Computed values

At the r2SCAN+U level, K₂CoBr₂F₂ (space group C2/m, No. 12) shows an electrons per atom (filled shells, F 2p) of 5.8 and a band centre from the valence band top (filled shells, F 2p) of -2.96 eV.
According to r²SCAN, intermetallic MgInAl (space group C2/m, No. 12) has an electrons per atom (filled shells, In 5s) of 1.3, a band centre from the Fermi level (filled shells, In 5s) of -5.36 eV, an electrons per atom (filled shells, In 5p) of 2.3, a band centre from the Fermi level (filled shells, In 5p) of -3.11 eV, an electrons per atom (filled shells, Al 3p) of 2.4 and a band centre from the Fermi level (filled shells, Al 3p) of -3.74 eV.
At the r²SCAN level, CmIr3P (space group I4mm) shows an electrons per atom (filled shells, Cm 6d) of 2.3, a band centre from the Fermi level (filled shells, Cm 6d) of -3.19 eV, an electrons per atom (filled shells, Cm 5f) of 7.2, a band centre from the Fermi level (filled shells, Cm 5f) of -2.75 eV, an electrons per atom (filled shells, Ir 5d) of 7.9 and a band centre from the Fermi level (filled shells, Ir 5d) of -2.98 eV.
At the r2SCAN+rVV10 level, C₁₄H₁₄Cl₂Zr (space group C2/c, No. 15) shows an electrons per atom (filled shells, Zr 4d) of 2.4, an electrons per atom (filled shells, C 2p) of 3.1, an electrons per atom (filled shells, H 1s) of 0.7, a band centre from the valence band top (filled shells, H 1s) of -6.10 eV, an electrons per atom (filled shells, Cl 3p) of 5.5 and a band centre from the valence band top (filled shells, Cl 3p) of -2.62 eV.
At the r2SCAN+rVV10 level, intermetallic Sr₃SnBi₄ (space group Pmn2₁, No. 31) shows an electrons per atom (filled shells, Sn 5s) of 1.7, a band centre from the Fermi level (filled shells, Sn 5s) of -6.57 eV, an electrons per atom (filled shells, Sn 5p) of 2.8, a band centre from the Fermi level (filled shells, Sn 5p) of -2.01 eV, an electrons per atom (filled shells, Bi 6s) of 1.9 and a band centre from the Fermi level (filled shells, Bi 6s) of -10.58 eV.
At the r²SCAN level, cobalt platinum germanide (CoPt₆Ge) (space group Fmmm, No. 69) shows an electrons per atom (filled shells, Co 3d) of 7.6, a band centre from the Fermi level (filled shells, Co 3d) of -2.41 eV, an electrons per atom (filled shells, Pt 5d) of 9.0, a band centre from the Fermi level (filled shells, Pt 5d) of -3.36 eV, an electrons per atom (filled shells, Ge 4s) of 1.4 and a band centre from the Fermi level (filled shells, Ge 4s) of -9.81 eV.
According to r²SCAN, TiRuRh2 (space group P4/mmm) has an electrons per atom (filled shells, Ti 3d) of 2.8, a band centre from the Fermi level (filled shells, Ti 3d) of -2.32 eV, an electrons per atom (filled shells, Ru 4d) of 7.3, a band centre from the Fermi level (filled shells, Ru 4d) of -2.53 eV, an electrons per atom (filled shells, Rh 4d) of 8.2 and a band centre from the Fermi level (filled shells, Rh 4d) of -2.96 eV.
At the r2SCAN+rVV10 level, C₂₄H₂₄FeN₆O₂Se₂ (space group P-1, No. 2) shows an electrons per atom (filled shells, N 2p) of 3.4, a band centre from the valence band top (filled shells, N 2p) of -5.83 eV, an electrons per atom (filled shells, H 1s) of 0.6, a band centre from the valence band top (filled shells, H 1s) of -7.49 eV, an electrons per atom (filled shells, Fe 3d) of 6.2 and a band centre from the valence band top (filled shells, Fe 3d) of -3.12 eV.
According to r2SCAN+rVV10, C₆H₈CdCl₂N₂ (space group P2₁/m, No. 11) has an electrons per atom (filled shells, C 2p) of 2.8, a band centre from the valence band top (filled shells, C 2p) of -4.86 eV, an electrons per atom (filled shells, Cl 3p) of 5.7 and a band centre from the valence band top (filled shells, Cl 3p) of -2.30 eV.
According to r²SCAN, ScTiIrZn (space group F-43m) has an electrons per atom (filled shells, Sc 3d) of 2.0, a band centre from the Fermi level (filled shells, Sc 3d) of -2.59 eV, an electrons per atom (filled shells, Ti 3d) of 3.0, a band centre from the Fermi level (filled shells, Ti 3d) of -1.99 eV, an electrons per atom (filled shells, Ir 5d) of 8.0 and a band centre from the Fermi level (filled shells, Ir 5d) of -3.29 eV.
According to r²SCAN, calcium bismuth tantalum oxide (CaBi₂TaO₈) (space group Cmmm, No. 65) has an electrons per atom (filled shells, Bi 6s) of 1.2, a band centre from the Fermi level (filled shells, Bi 6s) of -9.74 eV, an electrons per atom (filled shells, Bi 6p) of 1.1, a band centre from the Fermi level (filled shells, Bi 6p) of -5.33 eV, an electrons per atom (filled shells, Ta 5d) of 2.3 and a band centre from the Fermi level (filled shells, Ta 5d) of -4.76 eV.
According to r²SCAN, intermetallic Y₇Ru₆Sn₂₃ (space group P-3m1, No. 164) has an electrons per atom (filled shells, Sn 5p) of 2.5 and a band centre from the Fermi level (filled shells, Sn 5p) of -2.69 eV.
According to r2SCAN+rVV10, rubidium thallium protactinium iodide (Rb₂TlPaI₈) (space group P-1, No. 2) has an electrons per atom (filled shells, Rb 4p) of 6.0, a band centre from the valence band top (filled shells, Rb 4p) of -10.12 eV, an electrons per atom (filled shells, Tl 6s) of 2.0, a band centre from the valence band top (filled shells, Tl 6s) of -4.33 eV, an electrons per atom (filled shells, Tl 6p) of 0.9 and an electrons per atom (filled shells, Pa 6d) of 2.8.
According to r2SCAN+rVV10, P2Te (space group C2/m) has an electrons per atom (filled shells, P 3p) of 3.3, a band centre from the Fermi level (filled shells, P 3p) of -4.17 eV, an electrons per atom (filled shells, Te 5s) of 1.9, a band centre from the Fermi level (filled shells, Te 5s) of -10.85 eV, an electrons per atom (filled shells, Te 5p) of 4.0 and a band centre from the Fermi level (filled shells, Te 5p) of -2.45 eV.
According to r²SCAN, platinum boride (Pt₂B) (space group Fddd, No. 70) has an electrons per atom (filled shells, Pt 5d) of 8.8, a band centre from the Fermi level (filled shells, Pt 5d) of -4.07 eV, an electrons per atom (filled shells, B 2p) of 2.5 and a band centre from the Fermi level (filled shells, B 2p) of -5.63 eV.
According to r²SCAN, Sc8CSe4S3 (space group R-3m) has an electrons per atom (filled shells, S 3p) of 4.7 and a band centre from the Fermi level (filled shells, S 3p) of -5.74 eV.